Compound  Space group  Case  Method  Magnetic moment [μB per atom]
TiCrSe2  P-3m1  (10-10) surface, 12.7 Å film  PBE  1.0
1T-chromium ditelluride  -  ultrathin sheet, 4 layers  LDA  0.8
NiIr3  Pm-3m, No. 221  -  PBEsol  0.3
Gd2O3  R-3c  -  PBEsol  2.8
(100) Co3NiCu2 surface  C2/m, No. 12  6.2 Å film  PBE  1.0
PdNi  R-3m  (11-20) surface, 5.3 Å film  PBEsol  0.6
KGdO2  R-3m  -  r²SCAN  1.8
nickel (Ni)  -  (0001) slab, about 8 Å thick, with Pd for the outermost Ni  PBE  0.4